YSi<sub>2</sub> in P6/mmm, #191, dilute-limit Ge incorporation by r2SCAN meta-GGA → heat of solution of Ge 0.16 eV, heat of solution of Ge at saturation 0.25 eV, change of volume by one atom of Ge 4.1 Å³
CoFeSi in P-3m1, #164, transition: Curie by r2SCAN linear response, Monte Carlo → Curie temperature by linear response 1058 K
Pb15SnTe16 in Im-3m, (210) surface by r2SCAN meta-GGA → surface energy 0.27 J/m²
stannite-type InZn<sub>2</sub>CuSe<sub>4</sub> by HSE06 hybrid DFT → theoretical least direct gap 1.43 eV, theoretical band gap with spin-orbit coupling 1.34 eV, density 5.40 g/cm³, energy above competing phases 4 meV/atom
1T-Gd2CCl2 in P-3m1 by r2SCAN+rVV10 → shear modulus 23 GPa, Young's modulus 58 GPa
Ni<sub>7</sub>CoSi<sub>8</sub> in P-1, #2 by r2SCAN+rVV10 → bulk modulus 190 GPa
PdOsNb<sub>6</sub> (110) in Pm-3, #200 by r2SCAN meta-GGA → surface energy 2.82 J/m²
Ga2GeO5 in Pnnm, (110) surface by r2SCAN+rVV10 → semilocal electron affinity 6.07 eV, semilocal ionisation energy 9.34 eV
Sn<sub>3</sub>NaK<sub>3</sub>Se<sub>8</sub> in P4/nbm, #125 by DD-r2SCANH with spin-orbit coupling → excess of the least direct gap over the band gap by DD-r2SCANH 0.00 eV
In<sub>2</sub>TeSe<sub>4</sub> in I4/m, #87 by an optimally tuned hybrid (PBE-based) → tuned share of exact exchange at short range 22.8 %, spread of the Wannier function that it's tuned on 4.35 Å²
Pd<sub>5</sub>Tb<sub>2</sub>Li in I4/mmm, #139 by r2SCAN meta-GGA → energy of formation -0.85 eV per atom
Al<sub>2</sub>Zn<sub>2</sub>La in I4/mmm, #139 by r2SCAN meta-GGA → energy of formation -0.51 eV per atom